DFT results

## HfZrSi2O8 (space group I-4m2, tetragonal), neutral O interstitial, cell size N_atoms = 36
HSE06@PBE results
calculated max. energy gap near EF: 6.204 eV
calculated energy gap between occupied and unoccupied states: 6.204 eV

## BiOI (space group Pnma)
HSE06@PBE results
calculated VBM–CBM gap: 2.8 eV
lab value: BiOI (PbFCl type, P4/nmm): band gap = 1.8 eV (approximate)

## wurtzite silicon carbide, (10-10) surface plane, 8.0 Å film with H-terminated surfaces
HSE06 results
EA: 1.6 eV

## MoH (space group P42/mmc, tetragonal)
PBEsol results
density of electronic states g(E) within roughly 0.4 eV on either side of the Fermi level: 0.562 states/eV per atom